DFT results

| crystal | case | theory | remark | quadrupole coupling C_Q of ⁷¹Ga [MHz] | field-gradient asymmetry η |
|---|---|---|---|---|---|
| amorphous InGaZnO4 | Ga atom (bonded to 4 O; 3.57 Å from the defect) at an O vacancy holding one H (charge -1; as H on metal; the missing O was bonded to 2 In and 1 Zn; nearest metals In at 1.9 Å, Zn at 2.2 Å, In at 2.2 Å, Ga at 3.3 Å and Ga at 3.6 Å) | r2SCAN meta-GGA | such values missed their lab check; a learned potential made the glass; it may ionize in a larger cell; metals trap two of the electrons, and in HSE06 such forms are almost never as stable as charge +1; includes a lasting rearrangement of the glass | 19.3 | 0.56 |